HfS2SnTe2 (space group P2/m, No. 10) was studied in DFT (LDA) (remark: doubtful: it includes the strain energy of another functional's geometry), where its formation energy per atom equals -0.74 eV/atom.

CoRh (space group R-3m, No. 166) was studied in DFT-PBEsol, where its magnetic moment equals 1.05 μ_B/atom.

GeO3Ti (space group R-3, No. 148) was studied in rev-vdW-DF2, where its a-axis lattice constant equals 5.011 Å, its cell length c equals 19.61 Å, its crystal density equals 3.938 g cm⁻³, its average nearest-neighbor distance equals 1.927 Å and its mean interlayer d-spacing equals 6.536 Å.

Bi substituting for Ca in SrCaTi2O6 (space group I-42m) (1 in 4) was studied in r²SCAN+D3(BJ) (remark: doubtful: it includes the strain energy of another functional's geometry), where its substitution energy E_sub equals 5.95 eV.